TiTaGe2Si2 [C2]
functional: PBEsol
DOS within ~0.2 eV of EF: 0.285 states/eV per atom

HfTiWN3 [P3m1]
functional: r2SCAN
DOS within ~0.2 eV of EF: 0.475 states/eV per atom

KCuMoN₂ (potassium copper molybdenum nitride) [P4̄m2]
functional: PBE
remark: doubtful
DOS within ~0.2 eV of EF: 0.576 states/eV per atom

Ni [Fm-3m]
functional: LDA
DOS within ~0.2 eV of EF: 1.604 states/eV per atom
average electron speed at the Fermi level: 2.969 10⁵ m/s
electron spin polarization in an energy window around EF: -79.61 %
polycrystalline shear modulus in the Voigt-Reuss-Hill approximation: 112.9 GPa
polycrystalline Young's modulus (Hill): 295.7 GPa
single-crystal elastic constant C11: 353.1 GPa
measured: shear modulus = 76 GPa (fcc), Young's modulus = 200 GPa (fcc, 298 K), C11 = 250.8 GPa (fcc, single crystal, 300 K)

AuSbTe2 [R3m], -3% biaxial strain in the (11-20) plane
functional: PBE+D3
DOS within ~0.2 eV of EF: 0.566 states/eV per atom

TiTaSe₄ (titanium tantalum selenide) [P6̄m2]
functional: LDA
DOS within ~0.2 eV of EF: 0.570 states/eV per atom

Li₃Mg intermetallic [Fm3̄m]
functional: LDA
DOS within ~0.2 eV of EF: 0.527 states/eV per atom
average electron speed at the Fermi level: 7.288 10⁵ m/s
polycrystalline shear modulus in the Voigt-Reuss-Hill approximation: 7.10 GPa
polycrystalline Young's modulus (Hill): 19.14 GPa
single-crystal elastic constant C11: 23.29 GPa
single-crystal elastic constant C12: 19.89 GPa

ZrTiSi₂ (zirconium titanium silicide) [Pmc2₁], +2.4% biaxial strain in the (001) plane
functional: SCAN
DOS within ~0.2 eV of EF: 0.271 states/eV per atom